Compound	Case	Method	Remark	Result
reaction Mo(CH2CHCH)Cp(CO)2* → MoCp(CO)2* + CH2CHCH* on Mo(110)	-	RPBE//rev-vdW-DF2	this method puts whole depositions too far uphill	surface reaction energy ΔE, each adsorbate in its own cell -0.66 eV
reaction Ti(CH3CH(CH2)CH3)Br3* + H* → TiBr3* + CH3CH(CH3)CH3* on Al-terminated γ-TiAl(110)	-	r2SCAN+rVV10//rev-vdW-DF2	this method puts whole depositions too far uphill; the energy of spin polarization is rev-vdW-DF2's; the slab's lower magnetic state isn't used	surface reaction energy ΔE, each adsorbate in its own cell 0.08 eV
N-adatom 2×2 surface of GaN(0001), covered with H	reaction CH3(g) + H* → CH4(g) (abstraction by a radical) at a surface N adatom, 1.05 nm² surface cell	RPBE//r2SCAN+rVV10	not checked against measurements	E(separated products) − E(separated reactants) 0.00 eV; reaction energy ΔE, separated reactants → adsorbed products (before desorption) 0.03 eV; desorption energy of the gas-phase product -0.03 eV
4H-SiC(000-1) with bilayer-height steps and H termination away from the reaction site	reaction SiH3* + H* → SiH2* + H2(g) (elimination from an adsorbed fragment; the group's H leaves with the other site's H) at an atom of a step's edge and the lower terrace's nearest (Si-SiH3 and C-H), 2.62 nm² surface cell	r2SCAN+rVV10	not checked against measurements	ΔE to the non-interacting products (reaction energy) 0.86 eV; energy of reaction to the adsorbed products (desorption not included) 0.82 eV; desorption energy of the gas-phase product 0.04 eV
breaking of the H–O bond of surface-bound OH, giving H* and O*, on Ru(0001) predosed to 7.9 O per nm²	surface cell area 1.02 nm²	rev-vdW-DF2	not checked against measurements	surface reaction energy ΔE, each adsorbate in its own cell 0.10 eV
dissociation step *CH3N(C)CH2CNC → *CH3N(C)CH2C + *CN on the (111) facet of Ni	-	r2SCAN+rVV10//rev-vdW-DF2	not checked against measurements	surface reaction energy ΔE, each adsorbate in its own cell -0.54 eV
the reaction CH2C* → CHC* + H* on Ir(111) precovered with 3.9 I per nm²	1.03 nm² cell	optB88-vdW//rev-vdW-DF2	not checked against measurements	surface reaction energy ΔE, each adsorbate in its own cell 0.93 eV
splitting of SiH3SiH2SiH2* into SiH3SiH2* and SiH2* on the NiSi2(111) surface with silicon as the outermost layer	-	rev-vdW-DF2	not checked against measurements	surface reaction energy ΔE, each adsorbate in its own cell -0.24 eV